{"compound": "C₆H₅IN₂", "space_group": "#2", "system": "at 4 GPa", "method": "r2SCAN+D3(BJ)", "calculated lowest direct band-gap energy E_dir [eV]": 1.425}